Te-doped BAs (F-43m, 6.25% of As sites substituted, 2.3×10²¹ cm⁻³), periodically repeated neutral impurity with -43m point symmetry, at the pure host's r2SCAN lattice constants by DFT (r2SCAN) (remark: not checked against measurements) -> mean Te nearest-neighbour bond length 2.223 Å, Te off-center displacement 0.00 Å, mean nearest-neighbour distance at the substitution site in the pristine host 2.072 Å